crystal, case, functional, remark, "VBM position with the wurtzite VBM as zero, anion-aligned [eV]", ΔE_c relative to wurtzite (anion-aligned) [eV]
planar-constrained hexagonal h-ZnO with 25% of the cations replaced by Li and 25% by Sc, "0 GPa, Zn24Li12Sc12O48 quasirandom supercell, single configuration", HSE06 on r2SCAN+rVV10 geometries, not checked against measurements, 0.21, 0.06